DFT results

## Sc2S3 (Fddd), Mo substituting for Sc (site 1 of 2), 1 in 16
N12 results
remark: doubtful: it includes the strain energy of another functional's geometry
substitution energy: 4.0 eV

## RbCrCl3 (C2/c), Sb substituting for Cr (site 2 of 2), 1 in 8
r2SCAN+rVV10 results
remark: not the ground state; doubtful: it includes the strain energy of another functional's geometry
substitution energy: 2.8 eV

## rock-salt zirconium mononitride, O replacing N (ON), sublattice concentration 1/27
r2SCAN meta-GGA results
substitution energy: -1.4 eV

## V2Mo2Al3 (R-3m, no. 166), W replacing Mo (W(Mo)), sublattice concentration 1/8
PET-OMat-S (machine-learned potential) results
substitution energy: 0.3 eV